DFT results

tetragonal Sc7InN8 [P4/mmm] by DFT-HSE06 → energy of formation -1.79 eV per atom
rhombohedral Ga5P3Sb2 [R3m] by DFT (LDA) → calculated band gap 0.00 eV
tetragonal ZrScFePd [I4/mmm] by HSEsol → calculated band gap 0.00 eV
CdZn5Te6 [R3m] by Stillinger-Weber (force field) → lowest optical phonon at the zone centre (negative if imaginary) 26.02 cm⁻¹
tetragonal In2GaAlAs4 [P-4m2] by DFT (LDA) → energy of formation -0.28 eV per atom
tetragonal V8Pd [I4/mmm] by DFT-r2SCAN → energy of formation -0.11 eV per atom
Na2CuAs [Cmcm], +2% uniaxial strain along [001] by DFT-HSE06 → calculated band gap 1.24 eV
tetragonal trinickel silicide [I4/mmm] by DFT-HSE06 → density of states within about 0.2 eV of the Fermi level 0.332 states/eV per atom, mean Fermi velocity 6.913 10⁵ m/s
monoclinic InAl4As2Sb3 [Cm] by PET-OMAD-S+D3(BJ) (machine-learned potential) → volume 26.5 Å³ per atom
Pb3Cd2S2Se3 [R3m] by DFT-HSE06 → volume 25.6 Å³ per atom
orthorhombic ZrBiSe [Immm] by DFT (LDA) → lowest optical phonon at the zone centre (negative if imaginary) 43.10 cm⁻¹
trigonal cobalt metaphosphate [P-31m] by r2SCAN+rVV10 (remark: not the ground state) → net moment 0.33 μB per atom